NbScSi₂ (#31), (110)-oriented surface, 9.8 Å film | PET-OMAD-S+D3(BJ) (machine-learned potential) | surface energy 2.59 J/m²
polar orthorhombic HfO₂ (#29), (100)-oriented surface, 7.9 Å film | PW91 (remark: doubtful: the cells may differ in a second way, such as a distortion that only some of them made, so their differences needn't come from the stated change) | surface energy 1.29 J/m²
GaAl4As5 (Imm2), (100) surface, 6.0 Å film | PBE (remark: doubtful: it includes the strain energy of another functional's geometry) | surface energy 0.73 J/m²
SnPbSTe (#160), (11-20)-oriented surface, 8.8 Å film | r2SCAN (remark: doubtful: it includes the strain energy of another functional's geometry) | surface energy 0.21 J/m²
ZnRu₂Si (#123), (110)-oriented surface, 6.2 Å film | PBEsol | surface energy 2.19 J/m²
Al2PAs (P3m1), (11-20) surface, 4.0 Å film | PBEsol (remark: doubtful: it includes the strain energy of another functional's geometry) | surface energy 0.70 J/m²
Mg₂Li (#155), (10-10)-oriented surface, 4.7 Å film | LDA (remark: doubtful: it includes the strain energy of another functional's geometry) | surface energy 0.79 J/m²
InCuO₂ (#160), (11-20)-oriented surface, 5.1 Å film | r2SCAN (remark: doubtful: it includes the strain energy of another functional's geometry) | surface energy 0.90 J/m²
zinc-blende AlAs, (110)-oriented surface, 12.2 Å film | r2SCAN+rVV10 (remark: doubtful: it includes the strain energy of another functional's geometry) | surface energy 0.98 J/m²
chalcopyrite InCuTe₂, (110)-oriented surface, 6.5 Å film | LDA | surface energy 0.45 J/m²
ordered Hf₀.₅Zr₀.₅C (#187), (11-20)-oriented surface, 8.3 Å film | r2SCAN | surface energy 3.48 J/m²
Fe2Co2Ni (C2/m), (001) surface, 10.9 Å film | PBE | surface energy 2.55 J/m²
CrSi2-type TaGe₂, (0001)-oriented surface, 4.5 Å film | r2SCAN (remark: doubtful: it includes the strain energy of another functional's geometry) | surface energy 1.69 J/m²
tetragonal TiSrO₃, (100)-oriented surface, 11.0 Å film | CHGNet 0.3.0+D3(BJ) (machine-learned potential) | surface energy 1.21 J/m²
SnIn₂ (#12), (010)-oriented surface, 6.7 Å film | PBE (remark: doubtful: it includes the strain energy of another functional's geometry) | surface energy 0.28 J/m²
rock-salt PbSe (#225), (110)-oriented surface, 8.6 Å film | PBEsol | surface energy 0.36 J/m²
Ga₃Fe (#136), (001)-oriented surface, 9.9 Å film | PBEsol (remark: doubtful: it includes the strain energy of another functional's geometry) | surface energy 1.97 J/m²
3R-CuYO₂, (11-20)-oriented surface, 7.0 Å film | PBE+U (remark: doubtful: it includes the strain energy of another functional's geometry) | surface energy 0.94 J/m²
CoNi (R-3m), (11-20) surface, 4.9 Å film | PBEsol | surface energy 2.80 J/m²
wurtzite ZnO (P63mc), (11-20) surface, 4.9 Å film | Tersoff (force field) | surface energy 0.65 J/m²
ordered PtGe₀.₅Si₀.₅ (#51), (100)-oriented surface, 7.4 Å film | optB88-vdW (remark: doubtful: it includes the strain energy of another functional's geometry) | surface energy 0.71 J/m²
AlGa₂Sb₃ (#44), (100)-oriented surface, 4.3 Å film | optB88-vdW (remark: doubtful: it includes the strain energy of another functional's geometry) | surface energy 0.54 J/m²
wurtzite GaAs (P63mc), (11-20) surface, 8.0 Å film | vdW-DF-C09 (remark: doubtful: it includes the strain energy of another functional's geometry) | surface energy 0.71 J/m² [experiment: GaAs (F-43m): surface energy 0.76 J/m² ((110) face, fracture surface energy)]
TiGeSi (#15), (001)-oriented surface, 4.4 Å film | PBE | surface energy 1.52 J/m²